| Compound | Case | Theory | Peak restoring force F_max on GeCl [eV/Å] | Upward displacement of the GeCl at maximum restoring force [Å] | off-normal angle of the GeCl trajectory as it gets clear of the surface [deg] | in-plane centre-of-mass kinetic energy of the GeCl group as it comes free [eV] | ro-vibrational KE of GeCl upon detachment from the surface [eV] | Substrate kinetic energy as GeCl escapes from the surface [eV] |
|---|---|---|---|---|---|---|---|---|
| Si₀.₅Ge₀.₅(100)-(2×1):H, one H per dimer atom, with an Cl areal density of 4.9 nm⁻² replacing H | recoil ejection of GeCl from the surface, kick along the outward normal to the group GeCl as a whole, which has 2 Ge-Ge and 1 Ge-Si bonds to the surface and whose Ge lies 2.06 Å below the highest atom, 1.22 nm² cell at 0 K, one trajectory after a recoil of 7.038 eV | r²SCAN molecular dynamics | 3.86 | 1.09 | 30 | 0.14 | 0.13 | 0.81 |